DFT results

According to rVV10, Al1 Ba1 Ga1 Se4 in P4/nbm (+1.5% biaxial strain in the (001) plane) has an average volume per atom of 30.2 Å3/atom. At the B3PW91 level, stannite Cu2CdGeSe4 in I-42m shows an average volume per atom of 23.6 Å3/atom. At the MACE-MPA-0 (machine-learned potential) level, Ba1 Hf1 Li2 O4 in I-42m (on the lattice of Li2BaTiO4) (remark: without LO-TO splitting) shows a highest phonon wavenumber at q = 0 (without LO–TO splitting) of 682 1/cm. According to r²SCAN, Cr1 Ir1 Ta2 in P4/mmm (-2.4% biaxial strain in the (001) plane) has a minimum optical phonon frequency ω<sub>min</sub> at the Γ point (imaginary modes negative) of 111.1 1/cm. According to LDA, Ga1 Nb1 Ti2 in Fm-3m has an average volume per atom of 15.4 Å3/atom. According to PBEsol, N4 Ti2 V1 Zr1 in R3m (remark: without LO-TO splitting) has a highest phonon wavenumber at q = 0 (without LO–TO splitting) of 593 1/cm. At the PET-OMat-S+D3(BJ) (machine-learned potential) level, MgBi2O6 in P42/mnm (+3% uniaxial strain along [001]) shows an average volume per atom of 13.2 Å3/atom. At the PBEsol level, C4 Mo1 Sn1 W2 in P3m1 shows a formation energy per atom of 0.54 eV per atom. At the r²SCANh level, Bi2 In1 S4 Tl1 in R-3m (2 + 2 superlattice) shows an average volume per atom of 26.8 Å3/atom. According to SevenNet-0 (machine-learned potential), Al3 Ga2 N3 P2 in R3m (at 7.5 GPa) (remark: doubtful: it relaxed to a cell whose proportions differ from the given one's by over 8%) has a minimum optical phonon frequency ω<sub>min</sub> at the Γ point (imaginary modes negative) of 43.08 1/cm. At the MS0 level, Br6 Ca1 Cs2 Sr1 in Fm-3m shows an average volume per atom of 40.4 Å3/atom. According to PET-OMat-S (machine-learned potential), ordered YW<sub>0.5</sub>Mo<sub>0.5</sub> in P4mm has a minimum optical phonon frequency ω<sub>min</sub> at the Γ point (imaginary modes negative) of 68.56 1/cm. According to vdW-DF, In3TiRh4 in P4/mmm has a mean density of states in a window of roughly ±0.2 eV centred on E<sub>F</sub> of 0.493 states/eV per atom. According to r²SCAN, ordered AlAs<sub>0.8</sub>Sb<sub>0.2</sub> in I-4 has an average volume per atom of 24.1 Å3/atom. According to PBEsol, Ca1 Ge2 Pt1 Si1 in I4mm (-1.2% biaxial strain in the (110) plane) has a mean density of states in a window of roughly ±0.2 eV centred on E<sub>F</sub> of 0.316 states/eV per atom, an E<sub>strained</sub> − E<sub>unstrained</sub> of 2.148 meV atom⁻¹ and a direction-averaged in-plane stress σ<sub>ip</sub> (positive for tension) of -1.567 GPa. According to r²SCAN, Ga1 Ir1 in P6<sub>3</sub>/mmc has a minimum optical phonon frequency ω<sub>min</sub> at the Γ point (imaginary modes negative) of 110.5 1/cm.